When a free-standing 2D crystal of In3GaTe4 is calculated with rSCAN (remark: doubtful), the ionisation energy is 5.7 eV.
We ran DFT (LDA) on a free-standing 2D crystal of ScGeBiTe4 (+0.75% in-plane biaxial strain) (remark: doubtful) and found that its ionisation energy is 5.9 eV.
We ran DFT (r2SCAN) on a free-standing 2D crystal of Sn4Se3Te (+2.25% in-plane biaxial strain) and found that its ionisation energy is 4.8 eV.
When a free-standing 2D crystal of Sn2SeTe (+1.2% in-plane biaxial strain) is calculated with DFT-PBEsol, the ionisation energy is 4.1 eV.
When a sheet of Sb2S3 (on the lattice of Sb2Se3) is calculated with DFT (r2SCAN), the ionisation energy is 5.7 eV.
We ran DFT (r2SCAN) on a sheet of HfSn2S6 (+1.2% biaxial strain in its plane) and found that its ionisation energy is 7.0 eV.
We ran r2SCAN-L on a free-standing 2D crystal of Sn2S3Se and found that its ionisation energy is 6.4 eV.
When a free-standing 2D crystal of lanthanum iodide is calculated with PBEsol+U, the ionisation energy is 5.9 eV.
When a free-standing 2D crystal of InGa2TeSe2 (in-plane uniaxial ε = +3%, ⊥ shortest lattice translation) is calculated with DFT (r2SCAN) (remark: doubtful), the ionisation energy is 5.5 eV.
We ran SCAN on a free-standing 2D crystal of GeBiSbTe4 (remark: doubtful) and found that its ionisation energy is 5.3 eV.
We ran HSE03 on a free-standing 2D crystal of PbFBr and found that its ionisation energy is 7.7 eV.
When a free-standing 2D crystal of CdSn5O6 (+1.6% in-plane biaxial strain) is calculated with WC (remark: doubtful), the ionisation energy is 4.7 eV.
We ran vdW-DF3-opt2 on a free-standing 2D crystal of GaB3N2P2 (in-plane uniaxial ε = +1%, ⊥ shortest lattice translation) (remark: doubtful) and found that its ionisation energy is 5.3 eV.
We ran HISS on a sheet of WMoS3Se (+2% uniaxial strain in its plane, at right angles to a shortest lattice vector) (remark: doubtful) and found that its ionisation energy is 6.5 eV.
We ran DFT-PBEsol on a free-standing 2D crystal of tin disulfide and found that its ionisation energy is 6.7 eV.
When a free-standing 2D crystal of SnMoS4 (+1.6% in-plane biaxial strain) is calculated with DFT (LDA), the ionisation energy is 6.3 eV.